Q: What does PBE+D3(BJ) give for PbGa4Te7 (P-3m1, No. 164) ((0001) plane strained biaxially by -4.5%, remaining dimensions unchanged) (remark: doubtful)?
A: The energy relative to the unstrained cell is 45.06 meV/atom.

Q: What does LDA give for platinum disulfide (PtS2) (P-3m1, No. 164) (ε_[11-20] = -1.5%, uniaxial)?
A: The energy relative to the unstrained cell is 2.181 meV/atom and the uniaxial stress, positive in tension is -2.801 GPa.

Task: estimate the PET-OMAD-S (machine-learned potential) result for alpha-quartz silica (ε_[1-100] = -3%, uniaxial).
Answer: energy relative to the unstrained cell 2.540 meV/atom and uniaxial stress, positive in tension -2.125 GPa

Q: What does r2SCAN give for GaAl2N3 (P3m1, No. 156) (+1.5% [11-20]/[1-100] shear strain)?
A: The energy relative to the unstrained cell is 1.099 meV/atom and the shear stress is 2.140 GPa.

Task: estimate the MACE-MPA-0 (machine-learned potential) result for TaInSe2 (P-6m2, No. 187) (+1.5% [0001]/[1-100] shear strain).
Answer: energy relative to the unstrained cell 0.172 meV/atom and shear stress 0.153 GPa

Task: estimate the PBE result for Ru2SnSeS2 (Pc, No. 7) (+2% equibiaxial strain in (010)).
Answer: energy relative to the unstrained cell 9.652 meV/atom and mean in-plane stress, positive in tension 4.196 GPa

Q: What does PBE give for ordered Sn0.375Ge0.0625Si0.5625 (R3m, No. 160) (-1.5% uniaxial deformation along [11-20], cell otherwise fixed)?
A: The energy relative to the unstrained cell is 2.161 meV/atom and the uniaxial stress, positive in tension is -1.604 GPa.

Task: estimate the PET-OMat-S (machine-learned potential) result for RbN2 (I4/mmm, No. 139) (+1.5% equibiaxial strain in (100)).
Answer: energy relative to the unstrained cell 1.230 meV/atom and mean in-plane stress, positive in tension 0.546 GPa

Task: estimate the PBEsol result for a 2D sheet of SnGeSSe (biaxially strained in plane by +4%).
Answer: energy relative to the unstrained cell 20.95 meV/atom and mean in-plane stress, positive in tension 1.775 N/m

Task: estimate the SevenNet-0 (machine-learned potential) result for Co4NiSi10 (R-3m, No. 166) ((0001) plane strained biaxially by +3%, remaining dimensions unchanged).
Answer: energy relative to the unstrained cell 22.42 meV/atom and mean in-plane stress, positive in tension 8.856 GPa

Task: estimate the GFN1-xTB (tight binding) result for Co2PtNiSi4 (Pm, No. 6) (-2% equibiaxial strain in (001)) (remark: doubtful: it relaxed to a cell whose proportions differ from the given one's by over 8%).
Answer: energy relative to the unstrained cell 7.449 meV/atom and mean in-plane stress, positive in tension -4.457 GPa

Task: estimate the PET-OMat-S (machine-learned potential) result for Cd2SeTe (P3m1) (-3% biaxial strain in the (0001) plane).
Answer: energy relative to the unstrained cell 13.39 meV/atom and mean in-plane stress, positive in tension -2.208 GPa

Q: What does PBE+U give for HgZnS2 (P3m1) (-3.6% biaxial strain in the (0001) plane)?
A: The energy relative to the unstrained cell is 19.87 meV/atom and the mean in-plane stress, positive in tension is -3.737 GPa.

Q: What does r2SCAN give for ordered W0.5Mo0.5O3 (P4mm, No. 99) ((001) plane strained biaxially by +2%, remaining dimensions unchanged)?
A: The energy relative to the unstrained cell is 16.60 meV/atom and the mean in-plane stress, positive in tension is 9.561 GPa.

Q: What does LDA give for ZnCd3Te4 (P-43m) (-3.6% uniaxial strain along [110])?
A: The energy relative to the unstrained cell is 6.731 meV/atom and the uniaxial stress, positive in tension is -1.821 GPa.

Task: estimate the PBEsol result for a 2D sheet of aluminum nitride (AlN) (uniaxially strained by +1.6% along a shortest lattice vector).
Answer: energy relative to the unstrained cell 3.671 meV/atom and uniaxial stress, positive in tension 1.755 N/m